Task: estimate the HSE06 result for KDyO2 (space group R-3m, no. 166) (remark: 4f levels left out).
Answer: theoretical VBM–CBM gap 5.53 eV

Task: estimate the r2SCAN result for BaRh2In5 (space group Immm).
Answer: imaginary dielectric function ε_2 (interband only) at 3 eV 8.7 and imaginary dielectric function ε_2 (interband only) at 5 eV 6.4

Q: What does r2SCAN give for TiMoGa (space group I4/mmm, no. 139)?
A: The bulk elastic modulus is 163 GPa.

Task: estimate the r2SCAN result for (O2)Zn2F5 (space group Cmmm, no. 65).
Answer: real part of the relative permittivity at 633 nm 0.30 and imaginary part of the dielectric function at 633 nm 1.3

Q: What does r2SCAN give for Ca2Cu4ZnSi3 (space group P-4m2)?
A: The CIELAB lightness is 79, the CIE a* is 5, the CIELAB b* is 5 and the metric chroma C*_ab is 7.

Task: estimate the r2SCAN result for rhombohedral samarium oxide fluoride.
Answer: V_zz at the O nucleus -0.41 ×10²¹ V/m², asymmetry parameter η of the O EFG tensor 0.00, abs(C_Q) for O 0.251 MHz, highest nuclear quadrupole resonance frequency of oxygen 0.075 MHz, V_zz at the F nucleus 0.86 ×10²¹ V/m² and asymmetry parameter η of the F EFG tensor 0.00

Task: estimate the r²SCAN+rVV10 result for Cs2DyCl5 (space group Pnma, no. 62).
Answer: ⟨q_Bader⟩(Cs) 0.88 e, ⟨q_Bader⟩(Dy) 2.11 e and ⟨q_Bader⟩(Cl) -0.77 e

Q: What does r2SCAN give for Ca2Rh2Zn3 (space group C2/m)?
A: The small-sphere absorption in water over the 400–700 nm range is 23 μm²/μm³ and the small-sphere absorption in water over the 700–1350 nm range is 7.0 μm²/μm³.

Q: What does r2SCAN give for La3GaGe (space group Pmmn, no. 59)?
A: The Bader volume averaged over La sites is 27.9 Å3, the Bader volume averaged over Ga sites is 31.0 Å3 and the Bader volume averaged over Ge sites is 32.1 Å3.

Task: estimate the r²SCAN+U result for Bi3FeMo2O12 (space group C2/c).
Answer: effective mass of conduction electrons along a direction inclined 13° to the reciprocal lattice vector a* 3.6 m₀, effective mass m_n* for electrons 13° away from the c axis 5.0 m₀ and electron effective mass along [010] 29 m₀

Task: estimate the r2SCAN result for YFeSi (space group P4/nmm, no. 129).
Answer: (ρλ)_max (worst transport axis) 60.6 ×10⁻¹⁶ Ω m² and current spin polarization 52 %

Q: What does r²SCAN+rVV10 give for Li2TlPSe4 (space group I-42m, no. 121)?
A: The energy separation between the two highest valence bands is 0.50 eV.

Task: estimate the r²SCAN+rVV10 result for cupric sulfate (space group P2_1/m, no. 11).
Answer: energy above the convex hull 103 meV per atom, crystal binding energy relative to isolated atoms 4.26 eV/atom and crystallographic density D_x 3.61 g/cc
When CuSO4 (Pnma) is measured, the cohesive energy is 2385.2 kJ/mol (standard enthalpy of atomisation at 298 K). When CuSO4 (chalcocyanite, Pnma) is measured, the density is 3.902 g/cm³ (synthetic, from X-ray cell).

Task: estimate the r²SCAN shifted to the HSE06 gap result for double perovskite Cs2AgInF6 (space group Fm-3m, no. 225).
Answer: threshold energy for direct absorption of 10 per micrometer 6.82 eV, absorption coefficient at 589 nm from direct transitions 0.00 per μm and limiting efficiency of a 0.5-micrometre-thick solar cell based on the direct absorption spectrum 0.0 %

Task: estimate the r2SCAN result for Zr2CuAl3 (space group Cm, no. 8).
Answer: Bader volume averaged over Zr sites 16.1 Å3, Bader volume averaged over Cu sites 21.3 Å3 and Bader volume averaged over Al sites 16.9 Å3

Q: What does r²SCAN+rVV10 give for C16H15FN2O4 (space group P-1, no. 2)?
A: The heat of formation is -0.27 eV/atom.

Q: What does r2SCAN give for Hf2TiPd4Sb4 (space group Pm, no. 6)?
A: The number of 5d electrons per hafnium atom in filled states is 3.0, the centroid of the occupied Hf 5d PDOS (E_F = 0) is -2.73 eV, the number of 3d electrons per titanium atom in filled states is 3.0, the centroid of the occupied Ti 3d PDOS (E_F = 0) is -1.87 eV, the number of 4d electrons per palladium atom in filled states is 9.3 and the centroid of the occupied Pd 4d PDOS (E_F = 0) is -3.72 eV.

Task: estimate the r2SCAN result for LaMg4Ir (space group Pmma, no. 51).
Answer: hyperbolic spectral bandwidth Δ(ħω) 0.00 eV and average interband dielectric loss factor ε″ over the 800–2500 nm band 41

Task: estimate the r²SCAN+U+rVV10 result for rubidium cobalt trichloride (space group P6_3/mmc, no. 194).
Answer: average spin moment per Co atom including induced moments 3 μ_B

Task: estimate the r2SCAN result for Ni3Cu3Zn2B (space group P-62m, no. 189).
Answer: small-sphere absorption in water over the 400–700 nm range 16 μm²/μm³ and small-sphere absorption in water over the 700–1350 nm range 6.8 μm²/μm³

Q: What does r2SCAN give for Rb3NpGe2O8 (space group C2/m, no. 12)?
A: The hole effective density of states (Nv) at 300 K is 3.1e+20 cm⁻³, the energy separation to the next valence band of the same spin is 0.41 eV and the energy separation between the spin-up and spin-down valence-band maxima is 0.96 eV.

Q: What does r²SCAN+rVV10 give for C2H4ONF (space group P-1, no. 2)?
A: The abs(C_Q) for N is 2.79 MHz, the highest nuclear quadrupole resonance frequency of nitrogen is 2.33 MHz, the V_zz at the F nucleus is 28.7 ×10²¹ V/m² and the asymmetry parameter η of the F EFG tensor is 0.02.

Q: What does r²SCAN+rVV10 give for K2HfSeS2 (space group Cmcm, no. 63)?
A: The abs(C_Q) for Hf is 1108 MHz, the highest nuclear quadrupole resonance frequency of hafnium is 233 MHz, the V_zz at the Se nucleus is -3.54 ×10²¹ V/m², the asymmetry parameter η of the Se EFG tensor is 0.17, the V_zz at the S nucleus is 0.21 ×10²¹ V/m² and the asymmetry parameter η of the S EFG tensor is 0.79.

Task: estimate the r2SCAN result for CoCuZnGa (space group P4mm, no. 99).
Answer: number of 4s electrons per gallium atom in filled states 1.2, centroid of the occupied Ga 4s PDOS (E_F = 0) -7.67 eV, number of 4p electrons per gallium atom in filled states 2.7 and centroid of the occupied Ga 4p PDOS (E_F = 0) -4.52 eV